DFT results

compound  space group  method  E_form [eV per atom]
ScSb2SeS3Br  Cm  PBEsol  -0.89